First-principles data

Task: estimate the the study of a defect (r2SCAN+rVV10, against HSE06's band edges) result for interstitial chlorine in Ga4SnSb2Te [I-42m, #121].
Answer: mid-gap defect formation energy in the most favourable chemical-potential limit 1.95 eV and interstitial E_f at EF = Eg/2 (elemental chemical potential) 0.05 eV

Q: What does the study of a defect (r2SCAN+rVV10, against HSE06's band edges) give for a boron-for-germanium substitution in ordered GeSe0.25S0.75 [P-1, #2]?
A: The mid-gap defect formation energy in the most favourable chemical-potential limit is 1.39 eV.

Q: What does the study of a defect (r2SCAN, against HSE06's band edges) give for interstitial sulfur in BeZnSi2P4 [I-4, #82]?
A: The mid-gap defect formation energy in the most favourable chemical-potential limit is 3.32 eV and the interstitial E_f at EF = Eg/2 (elemental chemical potential) is 2.22 eV.

Q: What does the study of a defect (r2SCAN, against HSE06's band edges) give for interstitial selenium in La3Al5O12 [Ia-3d, #230]?
A: The mid-gap defect formation energy in the most favourable chemical-potential limit is 5.41 eV and the interstitial E_f at EF = Eg/2 (elemental chemical potential) is 5.41 eV.

Q: What does the study of a defect (r2SCAN, against HSE06's band edges, with one trapped carrier's self-interaction removed) give for a beryllium-for-aluminum substitution in wurtzite aluminium nitride?
A: The mid-gap defect formation energy in the most favourable chemical-potential limit is 0.95 eV.

Task: estimate the the study of a defect (r2SCAN+rVV10, against HSE06's band edges) result for interstitial beryllium in Ag2HgGeTe2Se2 [C2, #5].
Answer: mid-gap defect formation energy in the most favourable chemical-potential limit 1.53 eV and interstitial E_f at EF = Eg/2 (elemental chemical potential) 0.06 eV

Q: What does the study of a defect (r2SCAN, against HSE06's band edges) give for Mg on Ge's site in Be2SnGeAs4 [I-4]?
A: The mid-gap defect formation energy in the most favourable chemical-potential limit is 0.79 eV and the E_form (lowest-energy defect site, midgap EF, growth conditions favouring the defect) is 0.79 eV.

Task: estimate the the study of a defect (r2SCAN, against HSE06's band edges, with one trapped carrier's self-interaction removed) result for a sodium-for-zinc substitution in CdZnSi2P4 [I-4, #82].
Answer: mid-gap defect formation energy in the most favourable chemical-potential limit 0.94 eV